tetragonal thallium monoselenide (I4/mcm, no. 140)
functional: HSE06 hybrid DFT
computed electronic band gap: 0.68 eV
lab value: band gap = 0.75 eV (tetragonal)

Sn3GeO8 (C2/m, no. 12), uniaxial [010] strain of -1.6%
functional: DFT (PBEsol)
effective mass of electrons: 0.19 mₑ

Cd2Zn2S3Se (P3m1), -3% biaxial strain in the (0001) plane
functional: PBE0@PBE
computed electronic band gap: 2.81 eV

zinc blende indium antimonide (F-43m, no. 216), uniaxial [001] strain of -2%
functional: HSE03
remark: doubtful: the step to a band edge, which was taken from another method's bands, may not hold here
computed electronic band gap: 0.00 eV
lab value: unstrained InSb (zincblende, F-43m): band gap = 0.18 eV (298 K)